Simulation summary

r2SCAN run on Zr3GaN (Cmcm) finished: shear modulus = 97 GPa, Young's modulus = 240 GPa
r2SCAN run on kappa-phase Hf9W4Ni finished: shear modulus = 62 GPa, Young's modulus = 163 GPa
r2SCAN run on MoRu2 (Cmcm) finished: shear modulus = 150 GPa, Young's modulus = 388 GPa
r2SCAN run on SrPdIn (Pnma) finished: shear modulus = 24 GPa, Young's modulus = 62 GPa
r2SCAN+U run on Sr8PbCu7F32 (Immm) finished: shear modulus = 26 GPa, Young's modulus = 70 GPa
r2SCAN run on CaFe2O4-type BaDy2O4 finished: shear modulus = 65 GPa, Young's modulus = 166 GPa
r2SCAN run on GdPt2In5Sn2 (I4/mmm) finished: shear modulus = 35 GPa, Young's modulus = 93 GPa
r2SCAN+rVV10 run on Sr2Pd6Sn (C2/m) finished: shear modulus = 34 GPa, Young's modulus = 93 GPa
r2SCAN run on LaY7Pd40Sn8 (I4/mmm) finished: shear modulus = 47 GPa, Young's modulus = 126 GPa
PBEsol run on TiS (P63/mmc) finished: shear modulus = 100 GPa, Young's modulus = 246 GPa
r2SCAN run on La2Rh3Ga9 (C2/c) finished: shear modulus = 63 GPa, Young's modulus = 160 GPa
r2SCAN run on ordered ScSe0.2S0.8 (R-3m) finished: shear modulus = 56 GPa, Young's modulus = 142 GPa
PBEsol run on La11Au12GaBi16 (P-4) finished: shear modulus = 33 GPa, Young's modulus = 85 GPa
PBEsol run on La8Ir24Al15Si (Cmm2) finished: shear modulus = 86 GPa, Young's modulus = 223 GPa
r2SCAN run on Sc2S (R-3m) finished: shear modulus = 35 GPa, Young's modulus = 91 GPa
r2SCAN+rVV10 run on RbNa2Ag3P2 (R-3m) finished: shear modulus = 19 GPa, Young's modulus = 48 GPa